First-principles data

* indium gallium oxide (amorphous, 1 In per 2 Ga), O atom (bonded to 2 In and 2 Ga; 3.45 Å from the defect) at an O vacancy holding two H (charge 0; as two H on metals; the missing O was bonded to 3 Ga; nearest metals Ga at 1.9 Å, Ga at 2.3 Å, Ga at 2.7 Å, Ga at 3.0 Å and Ga at 3.3 Å): HSE06 on r²SCAN geometries (remark: such values missed their lab check; a learned potential made the glass; includes a lasting rearrangement of the glass) quadrupole coupling C_Q of ¹⁷O 2.51 MHz